## AlMe3 adsorbed on Si(111), with one OH on each top Si atom, molecularly adsorbed at 0.87 per nm²
HSE06-D3//r2SCAN+rVV10 results
remark: not checked against measurements; an idealized termination
adsorption energy with respect to half a free trimethylaluminium dimer: -0.62 eV

## one molecule of H2S on freestanding holey graphene with one carbon hexagon removed and the 6 C atoms bordering the hole exchanged for N
RPBE-D3(0) on r2SCAN+rVV10 geometries results
remark: r2SCAN+rVV10 missed its lab check on the few such cases measured; the molecule can also react with the sheet
adsorption energy (in its physisorption well on the way in, negative if bound): -0.440 eV
adsorption energy (in its physisorption well on the way out, negative if bound): -0.370 eV

## BH3 on hydroxylated α-cristobalite SiO2(101) with 4.9 Q3 silanols per nm², molecularly adsorbed at 0.61 per nm²
RPBE-D3//r2SCAN+rVV10 results
remark: the same calculation in r2SCAN+rVV10 missed its lab check
ΔE_ads relative to ½ B2H6(g): 0.24 eV

## H-covered GaN(0001) surface, reaction GaCl(g) → GaCl* (adsorption of a growth species), H on 3 of every 4 surface atoms, 1.05 nm² slab cell
rev-vdW-DF2//r2SCAN+rVV10 results
remark: not checked against measurements
reaction energy for adsorption (negative if exothermic): -1.60 eV

## AlCl3 adsorbed at the a-Si3N4 surface with 4.3 nm⁻² NH2 and 4.3 nm⁻² NH, molecularly adsorbed at 0.86 per nm²
HSE06-D3//r2SCAN+rVV10 results
remark: not checked against measurements; one small patch, and a learned potential made the glass; the surface is metastable, as it has a lower form
ΔE_ads relative to ½ Al2Cl6(g): -2.02 eV

## one Ar atom on a free-standing trigonal prismatic (1H) WS2 monolayer with one top-plane S atom removed
RPBE-D3(0) on r2SCAN+rVV10 geometries results
remark: r2SCAN+rVV10 missed its lab check on the few such cases measured
adsorption energy (in its physisorption well on the upper side, negative if bound): -0.159 eV

## AlMe3 adsorbed on 4H-SiC(0001), with one OH on each top Si atom, coverage 1.02 per nm², intact
RPBE-D3//r2SCAN+rVV10 results
remark: not checked against measurements; an idealized termination
adsorption energy with respect to half a free trimethylaluminium dimer: -0.16 eV

## isolated CH4 molecule on a freestanding monolayer of hexagonal BN with a four-atom nanopore (one nitrogen atom and its three neighbors missing) whose 6 rim atoms are replaced by oxygen
RPBE-D3(0) on r2SCAN+rVV10 geometries results
remark: r2SCAN+rVV10 missed its lab check on the few such cases measured
E(physisorbed system) − E(clean surface) − E(free adsorbate): -0.141 eV

## AlMe3 adsorbed on fluorinated α-Al2O3(0001), with 15.3 bridging F per nm², molecularly adsorbed at 0.73 per nm²
ωB97M-V//r2SCAN+rVV10 results
remark: not checked against measurements
adsorption energy with respect to half a free trimethylaluminium dimer: 0.06 eV

## AlCl3 adsorption on Ge(100)-2×1 with a single H on each atom of every dimer, molecularly adsorbed at 0.78 per nm²
rev-vdW-DF2//r2SCAN+rVV10 results
remark: not checked against measurements
ΔE_ads relative to ½ Al2Cl6(g): -0.16 eV

## AlCl3 on InP(100)(2×2) terminated by P dimers carrying one H per dimer, molecularly adsorbed at 0.72 per nm²
ωB97M-V//r2SCAN+rVV10 results
remark: not checked against measurements
ΔE_ads relative to ½ Al2Cl6(g): -1.21 eV

## AlMe2Cl adsorbed on a free monolayer of WSe2, molecularly adsorbed at 0.66 per nm²
r2SCAN+rVV10 results
remark: not checked against measurements
adsorption energy with respect to 1/2 (AlMe2Cl)2(g): 0.15 eV

## C/Ir(111), C at its most stable site, 1.7 atoms/nm²
rev-vdW-DF2 results
remark: this method missed its lab check on pure metals
adsorption energy E_ads of C referenced to CH4(g) − 2 H2(g) (negative when exothermic): 1.47 eV

## AlMe3 adsorbed on GaAs(110), with one OH on each top Ga and one H on each top As, molecularly adsorbed at 0.74 per nm²
RPBE-D3//r2SCAN+rVV10 results
remark: not checked against measurements; the surface is metastable, as it has a lower form; at best metastable, as a reacted form is lower in r2SCAN+rVV10
adsorption energy with respect to half a free trimethylaluminium dimer: -0.93 eV

## P_ad on NiSi(111) (mixed Ni/Si termination), axes b < a < c, 1.3 P atoms/nm², most stable site
BEEF-vdW on rescaled rev-vdW-DF2 geometries results
remark: the same calculation in rev-vdW-DF2 missed its lab check on pure metals
ΔE_P = E(P*) + (3/2) E(H2, gas) − E(*) − E(PH3, gas): -1.21 eV

## AlMe3 adsorbed on amorphous InGaZnO4 with 6.9 OH per nm², molecularly adsorbed at 0.86 per nm²
RPBE-D3//r2SCAN+rVV10 results
remark: not checked against measurements; one small patch, and a learned potential made the glass; the surface is metastable, as it has a lower form; at best metastable, as a reacted form is lower in r2SCAN+rVV10
adsorption energy with respect to half a free trimethylaluminium dimer: -1.06 eV